Calculated properties

tetragonal Ga$_3$Cu$_3$SiSe$_8$ in P$\bar{4}$, No. 81 | DFT-r2SCAN | stiffness matrix element C$_{11}$ 84.2 GPa | stiffness matrix element C$_{12}$ 39.7 GPa | stiffness matrix element C$_{13}$ 48.0 GPa | stiffness matrix element C$_{33}$ 83.6 GPa | stiffness matrix element C$_{44}$ 43.0 GPa | stiffness matrix element C$_{66}$ 37.6 GPa
rhombohedral CrAlIn$_2$O$_6$ in R3, No. 146, at 300 K | r²SCAN+U | cubic anharmonic force as a percentage of the harmonic force at classical thermal displacements 14 | 100 × τ$_{4ph}$⁻¹/τ$_{total}$⁻¹ for heat-carrying modes 3 | tunnelling contribution as a percentage of thermal conductivity 2
monoclinic Ba$_2$Ta$_6$O$_{21}$Se$_2$ in C2/m, No. 12, at 300 K | DFT-r2SCAN | cutoff frequency for 50% of the phonon heat transport 48 1/cm | cutoff frequency for 90% of the phonon heat transport 270 1/cm
hexagonal Al$_3$Pd$_2$Sm in P6/mmm, No. 191 | DFT-r2SCAN | percentage change in lattice constant a for a volume change of 1% 0.38 | linear strain along c (%) per 1% increase in volume 0.25
orthorhombic Ru$_2$BaGe$_2$ in Fddd, No. 70 | DFT-r2SCAN | electron-phonon resistivity at 300 K 71 μΩ cm
monoclinic ordered NiGe$_{0.5}$Si$_{0.5}$ in P2$_1$/m, No. 11, 3d core orbital of germanium, reference: germanium, in space group 227 | DFT-r2SCAN | binding energy relative to the Fermi level 29.05 eV | core-level shift -0.31 eV | initial-state shift 0.06 eV | screening contribution to the core-level shift -0.36 eV
monoclinic MnCa$_5$O$_6$ in C2/m, No. 12 | r²SCAN+U | Ca RMS displacement per axis at 298 K 0.069 Å | Mn RMS displacement per axis at 298 K 0.091 Å | O RMS displacement per axis at 298 K 0.078 Å
cubic HfO$_2$, p-type carriers | r²SCAN with spin–orbit coupling | Seebeck coefficient S at T = 900 K and doping concentration 1e+18 cm⁻³ 774 μV K⁻¹ | Seebeck coefficient S at T = 900 K and doping concentration 1e+19 cm⁻³ 576 μV K⁻¹ | Seebeck coefficient S at T = 900 K and doping concentration 1e+20 cm⁻³ 378 μV K⁻¹ | Seebeck coefficient S at T = 900 K and doping concentration 1e+21 cm⁻³ 190 μV K⁻¹
LiNbO2 in P63/mmc | DFT-r2SCAN | isochoric specific heat capacity (298 K) 0.561 kJ/(kg K)
triclinic Bi$_2$Rh | HSE06 with spin–orbit coupling | electrical conductivity per relaxation time σ/τ of the undoped material at 300 K 43 ×10¹⁸ per Ω m s | electrical conductivity per relaxation time σ/τ of the undoped material at 600 K 47 ×10¹⁸ per Ω m s | electrical conductivity per relaxation time σ/τ of the undoped material at 900 K 52 ×10¹⁸ per Ω m s
Cs2LiAsO4 in Cmc21, at 300 K | DFT-r2SCAN | cubic anharmonic force as a percentage of the harmonic force at classical thermal displacements 19 | 100 × τ$_{4ph}$⁻¹/τ$_{total}$⁻¹ for heat-carrying modes 17 | tunnelling contribution as a percentage of thermal conductivity 20
cubic BeZn$_3$Te$_4$ in P$\bar{4}$3m, No. 215 | r²SCAN and r²SCAN+rVV10 | ω$_{LO}$,max 431 1/cm
rhombohedral InBiSe$_3$ in R3m, No. 160 | r²SCAN+rVV10 and r²SCAN | stiffness matrix element C$_{11}$ 78.6 GPa | stiffness matrix element C$_{12}$ 40.3 GPa | stiffness matrix element C$_{13}$ 18.6 GPa | stiffness matrix element C$_{33}$ 36.2 GPa | stiffness matrix element C$_{44}$ 10.4 GPa | stiffness matrix element C$_{14}$ 1.1 GPa
orthorhombic Ga$_2$GeO$_5$ in Pnnm, No. 58 | DFT-r2SCAN | most intense Raman peak 248 1/cm | percentage share of the strongest Raman line in the spectrum's area 17 | absolute Raman scattering efficiency of the strongest line 31 ×10⁻⁹ per cm per sr | Raman efficiency (total) 190 ×10⁻⁹ per cm per sr | directionally averaged high-frequency permittivity 3.28
hexagonal Sc$_2$O$_2$Se in P6$_3$/mmc, No. 194 | DFT-r2SCAN | mean vibrational wavenumber of the Sc sublattice 260 1/cm | mean vibrational wavenumber of the O sublattice 421 1/cm | mean vibrational wavenumber of the Se sublattice 163 1/cm
monoclinic Sn$_2$Cd$_2$SbP$_3$ in C2, No. 5, at 600 K | r²SCAN+rVV10 | phononic part of the thermal conductivity 3.6 W m⁻¹ K⁻¹ | lattice thermal conductivity κ$_l$ in the absence of isotopic disorder 3.6 W m⁻¹ K⁻¹ | lattice thermal conductivity at a crystallite size of 100 nm 1.9 W m⁻¹ K⁻¹ | lattice thermal diffusivity 2.4 mm²/s | volumetric specific heat at constant volume 1.49 MJ/(m³ K) | mode-heat-capacity-weighted average anharmonic linewidth as a percentage of frequency 2.2